{"compound": "Na2O3Rh", "space_group": "C2/m", "method": "r²SCAN", "PDOS(EF) of rhodium 4d orbitals per eV per atom of Rh": 0.46, "PDOS(EF) of oxygen 2p orbitals per eV per atom of O": 0.11}
{"compound": "IrRh2W", "space_group": "Ama2", "method": "r²SCAN", "PDOS(EF) of tungsten 5d orbitals per eV per atom of W": 0.50, "PDOS(EF) of rhodium 4d orbitals per eV per atom of Rh": 0.74, "PDOS(EF) of iridium 5d orbitals per eV per atom of Ir": 0.60}
{"compound": "Au14GaGe", "space_group": "Amm2", "method": "r²SCAN", "PDOS(EF) of gold 5d orbitals per eV per atom of Au": 0.076, "PDOS(EF) of gallium 4s orbitals per eV per atom of Ga": 0.11, "PDOS(EF) of gallium 4p orbitals per eV per atom of Ga": 0.35, "PDOS(EF) of germanium 4s orbitals per eV per atom of Ge": 0.069, "PDOS(EF) of germanium 4p orbitals per eV per atom of Ge": 0.41}
{"compound": "Au2CoSn4", "space_group": "C2/m", "method": "r²SCAN", "PDOS(EF) of cobalt 3d orbitals per eV per atom of Co": 0.85, "PDOS(EF) of gold 5d orbitals per eV per atom of Au": 0.080, "PDOS(EF) of tin 5s orbitals per eV per atom of Sn": 0.068, "PDOS(EF) of tin 5p orbitals per eV per atom of Sn": 0.34}
{"compound": "VAu2", "space_group": "Immm", "method": "r²SCAN", "PDOS(EF) of vanadium 3d orbitals per eV per atom of V": 0.94, "PDOS(EF) of gold 5d orbitals per eV per atom of Au": 0.082}
{"compound": "CoNb6Ru5", "space_group": "C2/m", "method": "r²SCAN", "PDOS(EF) of niobium 4d orbitals per eV per atom of Nb": 0.95, "PDOS(EF) of cobalt 3d orbitals per eV per atom of Co": 0.50, "PDOS(EF) of ruthenium 4d orbitals per eV per atom of Ru": 0.65}
{"compound": "Ti2VW", "space_group": "F-43m", "method": "r²SCAN", "PDOS(EF) of titanium 3d orbitals per eV per atom of Ti": 1.14, "PDOS(EF) of vanadium 3d orbitals per eV per atom of V": 1.04, "PDOS(EF) of tungsten 5d orbitals per eV per atom of W": 0.63}
{"compound": "CrPd4Cu3", "space_group": "P4/mmm", "method": "r²SCAN", "PDOS(EF) of chromium 3d orbitals per eV per atom of Cr": 1.30, "PDOS(EF) of palladium 4d orbitals per eV per atom of Pd": 0.33, "PDOS(EF) of copper 3d orbitals per eV per atom of Cu": 0.18}
{"compound": "Mg5Au4Bi", "space_group": "P4/mmm", "method": "r²SCAN", "PDOS(EF) of gold 5d orbitals per eV per atom of Au": 0.048, "PDOS(EF) of bismuth 6s orbitals per eV per atom of Bi": 0.027, "PDOS(EF) of bismuth 6p orbitals per eV per atom of Bi": 0.49}
{"compound": "Y5In4Ga", "space_group": "P4/mmm", "method": "r²SCAN", "PDOS(EF) of yttrium 4d orbitals per eV per atom of Y": 0.59, "PDOS(EF) of indium 5s orbitals per eV per atom of In": 0.053, "PDOS(EF) of indium 5p orbitals per eV per atom of In": 0.18, "PDOS(EF) of gallium 4s orbitals per eV per atom of Ga": 0.080, "PDOS(EF) of gallium 4p orbitals per eV per atom of Ga": 0.23}
{"compound": "BCuSe2", "space_group": "C2/m", "method": "r²SCAN", "PDOS(EF) of copper 3d orbitals per eV per atom of Cu": 0.17, "PDOS(EF) of boron 2p orbitals per eV per atom of B": 0.018, "PDOS(EF) of selenium 4p orbitals per eV per atom of Se": 0.20}
{"compound": "PdInGa5", "space_group": "P4/mmm", "method": "r²SCAN", "PDOS(EF) of palladium 4d orbitals per eV per atom of Pd": 0.23, "PDOS(EF) of indium 5s orbitals per eV per atom of In": 0.10, "PDOS(EF) of indium 5p orbitals per eV per atom of In": 0.26, "PDOS(EF) of gallium 4s orbitals per eV per atom of Ga": 0.11, "PDOS(EF) of gallium 4p orbitals per eV per atom of Ga": 0.33}